Calculated properties

Crystal, System, Method, Remark, Result
an isolated pair of neutral Br and Tl atoms, "lowest electronic state found, head-on collision, by centre-of-mass energy", scalar-relativistic MP2, not checked against measurements, closest-approach distance at 300 eV 0.957 angstrom; closest-approach distance at 1000 eV 0.710 angstrom; closest-approach distance at 3000 eV 0.518 angstrom
neutral Mg atom interacting with a neutral Rb atom in vacuum, "lowest state found, impact parameter b = 0, vs. Ecm", scalar-relativistic CCSD(T), not checked against measurements, closest-approach distance at 1 eV 2.759 angstrom; closest-approach distance at 3 eV 2.251 angstrom; closest-approach distance at 10 eV 1.708 angstrom; closest-approach distance at 30 eV 1.346 angstrom; closest-approach distance at 100 eV 0.984 angstrom; closest-approach distance at 300 eV 0.714 angstrom
neutral F atom interacting with a neutral Sn atom in vacuum, "lowest state found, impact parameter b = 0, vs. Ecm", scalar-relativistic MP2, not checked against measurements, closest-approach distance at 1 eV 1.466 angstrom; closest-approach distance at 3 eV 1.421 angstrom; closest-approach distance at 10 eV 1.317 angstrom; closest-approach distance at 30 eV 1.161 angstrom; closest-approach distance at 100 eV 0.935 angstrom; closest-approach distance at 300 eV 0.699 angstrom
neutral Na atom interacting with a neutral Ir atom in vacuum, "lowest state found, impact parameter b = 0, vs. Ecm", scalar-relativistic PBE0, not checked against measurements, closest-approach distance at 300 eV 0.757 angstrom; closest-approach distance at 1000 eV 0.535 angstrom; closest-approach distance at 3000 eV 0.3683 angstrom
neutral Be atom interacting with a neutral Pt atom in vacuum, "lowest state found, impact parameter b = 0, vs. Ecm", scalar-relativistic Hartree-Fock, not checked against measurements, closest-approach distance at 300 eV 0.589 angstrom; closest-approach distance at 1000 eV 0.394 angstrom; closest-approach distance at 3000 eV 0.2522 angstrom
neutral Zr atom interacting with a neutral Tc atom in vacuum, "lowest state found, impact parameter b = 0, vs. Ecm", scalar-relativistic ωB97M-V, not checked against measurements, closest-approach distance at 1000 eV 0.665 angstrom; closest-approach distance at 3000 eV 0.4727 angstrom
neutral Rh atom interacting with a neutral In atom in vacuum, "lowest state found, impact parameter b = 0, vs. Ecm", scalar-relativistic r2SCAN, not checked against measurements, closest-approach distance at 1000 eV 0.705 angstrom; closest-approach distance at 3000 eV 0.508 angstrom
neutral Ag atom interacting with a neutral Os atom in vacuum, "lowest state found, impact parameter b = 0, vs. Ecm", scalar-relativistic Hartree-Fock, "not checked against measurements; lacks spin-orbit coupling, which matters here", closest-approach distance at 1 eV 2.304 angstrom; closest-approach distance at 3 eV 2.085 angstrom; closest-approach distance at 10 eV 1.794 angstrom; closest-approach distance at 30 eV 1.516 angstrom; closest-approach distance at 100 eV 1.215 angstrom